{"formula": "Mg₃Rh₄Zn", "sg": "R3̄m, No. 166", "xc": "r2SCAN", "400–700 nm absorption cross section per volume of a sphere in water in the small-particle limit [μm²/μm³]": 24, "700–1350 nm absorption cross section per volume of a sphere in water in the small-particle limit [μm²/μm³]": 5.2}
{"formula": "RbPuO3", "sg": "Pm-3m", "xc": "r2SCAN+U", "first-neighbor distance r(Pu–O) [Å]": 2.15, "first-neighbor distance r(Rb–O) [Å]": 3.04}